The V_S⁰ defect (site 2 of 3) in InNa₅S₄ (P2₁/m) (40-atom cell, from the pure elements) was studied in r2SCAN+rVV10, where its formation enthalpy equals 3.05 eV.